GaIn₅P₃As₃ [Cm] | PBEsol | energy of mixing from In2PAs and Ga2PAs in the Cm structure 10.40 meV/atom
Ga₅InP₃As₃ [Cm] | revPBE (remark: doubtful: it includes the strain energy of another functional's geometry) | energy of mixing from In2PAs and Ga2PAs in the Cm structure 10.07 meV/atom